## MoTa₇ (space group I4/mmm, #139)
PBEsol results
elastic stiffness c33: 305.1 GPa
elastic stiffness c44: 62.70 GPa
Poisson's ratio (Hill): 0.361
polycrystalline longitudinal sound velocity: 4.304 km/s
S-wave velocity of the polycrystalline material: 2.008 km/s
Debye temperature derived from elastic moduli: 260.2 K